PBE+D3(BJ) run on Sn₂Ge₂S₇Se (space group P3m1, No. 156) finished: Sn₄S₇Se–Ge₄S₇Se mixing energy (P3m1 endmembers as reference) = 32.99 meV/atom